Simulation summary

Formula	Space group	Case	Method	Result
cubic cadmium peroxide	Pa-3	-	PBEsol	lowest zone-center optical phonon frequency (negative if imaginary) 78.95 cm⁻¹
Nb4Mo3Pt	Pmmm	biaxial ε∥ = +4.5%, (001) plane	MACE-MPA-0 (machine-learned potential)	lowest zone-center optical phonon frequency (negative if imaginary) 68.06 cm⁻¹
Ba4Mg2BiAsSb2	Pm	-	PET-MAD-S 1.6 (machine-learned potential)	lowest zone-center optical phonon frequency (negative if imaginary) 43.10 cm⁻¹
CdHOBr	P63mc	biaxial ε∥ = +3%, (0001) plane	r2SCAN	lowest zone-center optical phonon frequency (negative if imaginary) 36.64 cm⁻¹; mean electronic dielectric constant ε∞ 3.843; directionally averaged long-wavelength refractive index 1.960; birefringence Δn (ne − no) -0.051
Ti (titanium)	P6/mmm	uniaxial strain ∥ [1-100]: -1.2%	GFN1-xTB (tight binding)	lowest zone-center optical phonon frequency (negative if imaginary) -51.50 cm⁻¹
TaMn2	I4/mmm	-	vdW-DF-cx	lowest zone-center optical phonon frequency (negative if imaginary) 91.75 cm⁻¹
InMnP	P4/nmm	with the lattice vectors of MgMnP	r2SCAN	lowest zone-center optical phonon frequency (negative if imaginary) 84.59 cm⁻¹
tetragonal strontium hafnate	I4/mcm	-	r2SCAN	lowest zone-center optical phonon frequency (negative if imaginary) -74.90 cm⁻¹; mean electronic dielectric constant ε∞ 4.084; directionally averaged long-wavelength refractive index 2.021; birefringence Δn (ne − no) 0.027